Simulation summary

## SnPdSe₄ (P2₁/c)
GGA-PBEsol results
electronic DOS in a window of about ±0.4 eV centered on the Fermi energy: 0.437 states/eV per atom

## Pd13In3 (Amm2)
r²SCAN results
electronic DOS in a window of about ±0.4 eV centered on the Fermi energy: 0.753 states/eV per atom

## Ga₈Sr₃ (P-1), neutral vacancy on the gallium sublattice (site 2 of 4), cell size N_atoms = 44
GGA-PBEsol results
electronic DOS in a window of about ±0.4 eV centered on the Fermi energy: 0.434 states/eV per atom

## InAu₃Pd₂ (Fddd), gallium atom occupying an indium lattice site, 16.7% Ga doping
GGA-PBEsol results
electronic DOS in a window of about ±0.4 eV centered on the Fermi energy: 0.342 states/eV per atom

## Bi₂ScBa₃O₉ (P-3m1), indium atom occupying a bismuth lattice site, on 1 of 4 sublattice sites
r²SCAN results
remark: doubtful: the average over energy may be far from the value at the Fermi level itself, and can even change the other way
electronic DOS in a window of about ±0.4 eV centered on the Fermi energy: 0.140 states/eV per atom

## CuAg₆Au₅ (Immm)
GGA-PBEsol results
electronic DOS in a window of about ±0.4 eV centered on the Fermi energy: 0.266 states/eV per atom
G_VRH: 32.65 GPa
VRH Young's modulus: 91.10 GPa
Poisson's ratio (Hill): 0.395
longitudinal wave speed c_L in a polycrystal: 3.624 km/s
transverse elastic wave velocity in the polycrystal: 1.509 km/s

## LaIrAl (Pnma)
r2SCAN+SOC results
electronic DOS in a window of about ±0.4 eV centered on the Fermi energy: 0.566 states/eV per atom

## Co₆MnP₄ (P-6m2)
r²SCAN results
electronic DOS in a window of about ±0.4 eV centered on the Fermi energy: 0.486 states/eV per atom
spin polarization near E_F: -26.87 %
maximum atom-resolved spin moment: 3.972 μ_B

## Nb₂Ti₅HfN₈ (I4/mmm), neutral vacancy on the niobium sublattice, cell size N_atoms = 32
r²SCAN results
electronic DOS in a window of about ±0.4 eV centered on the Fermi energy: 0.402 states/eV per atom

## Sn₃CuAg₁₁Sb (Pmm2), neutral vacancy on the tin sublattice (next to 12 Ag), cell size N_atoms = 32
vdW-DF2 results
electronic DOS in a window of about ±0.4 eV centered on the Fermi energy: 0.294 states/eV per atom

## SnRhHf (P-62c)
AM05 results
electronic DOS in a window of about ±0.4 eV centered on the Fermi energy: 0.376 states/eV per atom

## V₅Se₄ (I4/m), gold atom occupying a vanadium lattice site (12-fold site), on 1 of 15 sublattice sites
DFT-LDA results
electronic DOS in a window of about ±0.4 eV centered on the Fermi energy: 0.846 states/eV per atom

## WMo2CrN4 (P3m1)
GGA-PBEsol results
electronic DOS in a window of about ±0.4 eV centered on the Fermi energy: 0.491 states/eV per atom

## Ta₂Zr₃HfN₆ (Cm), oxygen atom occupying a nitrogen lattice site (next to 2 Hf, 2 Ta and 2 Zr), on 1 of 18 sublattice sites
GGA-PBEsol results
electronic DOS in a window of about ±0.4 eV centered on the Fermi energy: 0.343 states/eV per atom

## α-cobalt (P6₃/mmc), lithium at a substitutional site, on 1 of 36 sublattice sites
GGA-PBEsol results
electronic DOS in a window of about ±0.4 eV centered on the Fermi energy: 1.016 states/eV per atom
spin polarization near E_F: -44.55 %
total spin magnetic moment of the cell: 55.22 μ_B
maximum atom-resolved spin moment: 1.651 μ_B

## AgCaGe₂ (Pnma), hafnium atom occupying a calcium lattice site, on 1 of 8 sublattice sites
HSE results
electronic DOS in a window of about ±0.4 eV centered on the Fermi energy: 0.197 states/eV per atom